Computed values

ScMn₃Ni₈ (space group P3m1, #156), Mo-for-Mn substitution (next to 3 Mn, 12 Ni and 1 Sc), 1 in 9
functional: DFT-PBEsol
remark: doubtful
D(E) averaged from about 0.4 eV below to about 0.4 eV above EF: 1.002 states/eV per atom
electron spin polarization in an energy window around EF: -27.52 %
total spin magnetic moment of the cell: 36.57 μB
largest on-site spin moment: 3.654 μB

BaSrGe2 (space group Pmc21), K substituting for Ba, 1 in 8
functional: HSEsol
D(E) averaged from about 0.4 eV below to about 0.4 eV above EF: 0.249 states/eV per atom

Pt2S3 (space group R-3m), neutral S vacancy (site 3 of 3), 40-atom cell, Pt-rich
functional: rVV10
formation energy E_f: 1.02 eV

Y₄TeSSe₄ (space group Cm, #8)
functional: DFT-PBEsol
remark: doubtful: two programs disagree under PBEsol
directionally averaged hole effective mass (harmonic mean): 0.504 m_e

pyrochlore Lu₂Sn₂O₇
functional: DFT-HSE06
calculated band gap: 4.38 eV

Sr2MgIn2 (space group P4/mbm), Zn substituting for In, 1 in 12
functional: AM05
remark: doubtful
D(E) averaged from about 0.4 eV below to about 0.4 eV above EF: 0.795 states/eV per atom

Ti₄Fe₅Ga (101) (space group P4/mmm, #123), 11.4 Å film
functional: PET-OMat-S (machine-learned potential)
E_surf: 2.58 J m-2

HfNiSi₂ (space group P4/nmm, #129), Co-for-Ni substitution, 1 in 8
functional: DFT-r2SCAN
substitution energy: 0.08 eV

Bi₂O₂Te (space group I4/mmm, #139), Cl-for-Te substitution, 1 in 5
functional: DFT-PBEsol
D(E) averaged from about 0.4 eV below to about 0.4 eV above EF: 0.131 states/eV per atom

In₂F₃ (space group C2/m, #12)
functional: DFT-r2SCAN
volume per atom: 18.0 A^3/atom

BaCa₂O₃ (space group P3̄m1, #164)
functional: DFT-PBEsol
volume per atom: 15.9 A^3/atom

Y2RuNi3Si4 (space group P-4m2), Ag substituting for Ni (4-fold site), 1 in 12
functional: r²SCAN+rVV10
D(E) averaged from about 0.4 eV below to about 0.4 eV above EF: 0.365 states/eV per atom

Ta₃V₃Rh₂ (101̄0) (space group R32, #155), 4.0 Å film
functional: MACE-MPA-0 (machine-learned potential)
E_surf: 2.48 J m-2

AuGaSe₂ (space group Pna2₁, #33)
functional: DFT-HSE06
volume per atom: 25.6 A^3/atom

RbMoPO₅Cl (100) (space group P4/nmm, #129), 12.9 Å film
functional: DFT-r2SCAN
E_surf: 0.42 J m-2

PdNiCu2 (space group R-3m), (11-20) surface, 7.8 Å film
functional: DFT-r2SCAN
vacuum work function: 4.53 eV

Co4Ga3Al (space group P4/mmm)
functional: DFT-PBEsol
D(E) averaged from about 0.4 eV below to about 0.4 eV above EF: 0.592 states/eV per atom

YPSe₄ (space group P1̄, #2)
functional: DFT (LDA)
remark: doubtful: it includes the strain energy of another functional's geometry
E_f: -0.81 eV/atom

MnZn2O3 (space group Cc), F substituting for O (site 1 of 3), 1 in 18
functional: DFT-HSE06
remark: doubtful: it includes the strain energy of another functional's geometry
substitution energy: 0.29 eV

GeSe₂ (space group I4̄2d, #122), Nb-for-Ge substitution, 1 in 10
functional: PBEsol+DMFT
largest lasting magnetic moment of any d shell in the paramagnetic regime: 0.783 μB
largest equal-time local magnetic moment of any d shell: 1.737 μB

In₄Ga₄P₃As₅ (space group P3m1, #156)
functional: DFT-HSE06
calculated max. energy gap near EF: 0.600 eV
calculated energy separation between the highest filled and lowest empty states: 0.600 eV

β-Co₂As₂O₇
functional: DFT-HSE06
calculated band gap: 3.63 eV

Mn₃Ga₂Al (space group Cmmm, #65)
functional: DFT-PBEsol
E_f: -0.18 eV/atom

La₃Pt₂Ge₄ (space group C2/m, #12)
functional: DFT-PBEsol
E_f: -1.02 eV/atom